Calculated properties

compound & system & method & remark & result \\
\hline
low-density a-InGaZnO$_4$ (ρ = 5.53 g/cm³) & Zn atom (neighbours O at 1.98, 2.03 and 2.09 Å; H at 1.71 Å; nearest metal Zn at 3.02 Å; 1.71 Å from the defect) at an O vacancy holding one H (charge -1; as H on metal; the missing O was bonded to 1 In, 1 Ga and 1 Zn; nearest metals Zn at 1.8 Å, In at 2.4 Å, Ga at 2.8 Å, In at 2.9 Å and Zn at 3.0 Å) & r²SCAN & such values missed their lab check; a learned potential made the glass; metals trap two of the electrons, and in HSE06 such forms are almost never as stable as charge +1; includes a lasting rearrangement of the glass & electric quadrupole interaction constant C_Q(⁶⁷Zn) 14.2 MHz; quadrupolar asymmetry parameter η$_Q$ 0.82 \\
(101) surface of α-cristobalite SiO$_2$ with 4.9 NH$_2$ groups per nm² & band of the rock of CH3 bonded to N (mixed with the rock of CH3 bonded to C; the higher in wavenumber of 2 such; 2 modes per cell) at the reacting site after the step N-H* + Hf(NEtMe)4 → N-Hf(NEtMe)3* + HNEtMe, A$_{cell}$ = 1.6 nm² & r2SCAN+rVV10 & such values missed their lab check in r2SCAN+rVV10; one of several forms of this termination; the product may have lower forms & harmonic vibrational frequency (intensity-weighted average) 1233 cm⁻¹ \\